RPBE on rescaled r²SCAN geometries run on Ir (Fm-3m), free-standing (100) slab, 1.16 nm thick,, 6 atomic planes, ordered array of 6.7 O adatoms per nm² on the upper surface, at 300 K, current flow in the [011] direction (remark: not checked against measurements) finished: ballistic conductance normalised to width = 18.5 G₀/nm, Sharvin conductance per unit area = 1.23 ×10¹⁵ S/m², area-normalized ballistic conductance relative to bulk = 0.616, relative conductivity σ/σ_bulk (constant-τ approximation, same τ for both) = 0.392, ballistic conductance relative to the clean film along the same crystal direction = 0.731
rev-vdW-DF2 run on solid Zr(C8H14NO2)2(OtBu)2 (C8H14NO2 has SMILES CC1(C)COC(C(C)(C)[O-])=N1), molecular crystal in P21/c with Z = 4 in the primitive cell, ordered approximant of a disordered structure (remark: this method missed its lab check on differences between like compounds; this functional's sublimation energies depend on the pseudopotentials) finished: electronic energy change on sublimation (no vibrational terms) = 135.3 kJ/mol, sublimation enthalpy at 298 K from the static energy with a −2RT correction = 130.3 kJ/mol, E_coh (relative to isolated molecules at the in-crystal geometry) = 140.7 kJ/mol, monomer relaxation energy E(optimized) − E(crystal geometry) = -5.4 kJ/mol
DFT (PBEsol) run on Na2Tl (C2221), relaxed using the r2SCAN functional, a the shortest axis and b the longest finished: ballistic conductance per unit area across the (111) plane = 0.0663 ×10¹⁵ S/m²
r²SCAN-D4//ωB97X-D3(BJ) run on intermediate complex in the gas-phase oxidative addition reaction of PtCl2(CO) with SiH4 yielding PtH(SiH3)Cl2(CO), singlet, both breaking and forming bonds present (remark: not checked against measurements) finished: relative enthalpy at 298 K (vs. separated reactants) = -84.8 kJ/mol
DFT-LDA run on monoclinic ZrO2 (P21/c) with 6.25% of its metal sites occupied by Ge and 3.12% of its O sites empty, the vacancies being uncompensated, zero stress, one Zr30Ge2O62 special quasirandom structure (SQS) (remark: not checked against measurements) finished: total energy relative to the ferroelectric orthorhombic phase (Pca21) = -24.8 meV per formula unit
a collision-limit estimate on ωB97M(2)//PBE0-D3(BJ) run on the gas-phase reaction CoCp(C2H4)2 → Co(C2H4)2 + Cp (remark: not checked against measurements; far from the other functionals) finished: upper-bound log10 k(p→∞) at 200 °C, with k in s⁻¹ = -24.5, upper-bound log10 k(p→∞) at 300 °C, with k in s⁻¹ = -16.7, upper-bound log10 k(p→∞) at 400 °C, with k in s⁻¹ = -11.2
PBEsol on r²SCAN geometries run on W_i in amorphous Pd78Cu6Si16, starting positions at the largest voids, after relaxation, mean over sites (remark: the same calculation in r2SCAN missed its lab check; a learned potential made the glass; single hops understate the barrier to diffusion) finished: Em of the easiest single hop = 0.97 eV
PBE0-D3(BJ)//ωB97X-D3(BJ) run on gas-phase dissociative electron attachment e⁻ + AsHMe → AsMe + H⁻ (remark: not checked against measurements) finished: thermochemical onset at 0 K = 2.24 eV